At the PBEsol level, the (0001) facet of A-type lutetia in #164 (5.7 Å thick film) shows an EA of 3.2 eV. When Lu2O3 (Ia-3) is measured, the electron affinity is 2 eV.
According to PBE, a neutral Bi-on-Fe antisite defect (Bi_Fe) in α-BFO (supercell size: 30 atoms, reference: pure elements) has a formation enthalpy of 2.2 eV.